Computed values

Compound & Case & Theory & Remark & log10 of the relative uptake rate on Cu(111) versus TiO$_2$ at 150 °C & log10 of the relative uptake rate on Cu(111) versus TiO$_2$ at 250 °C \\
\hline
Cu(111) (clean) vs. a-TiO$_2$ (4.1 OH nm⁻²) & initial uptake of tetrakis(tert-butoxo)hafnium with no inhibitor, precursor partial pressure 10 Pa & transition-state theory on r2SCAN+rVV10 (no better than guessing on published processes) & this method missed its lab check on sticking probabilities; first steps on ideal surfaces, not a film's selectivity; one patch of a glass that a learned potential made; this approach missed its lab check on selectivity; uptake on TiO2 may be too high & 0.0 & -1.0 \\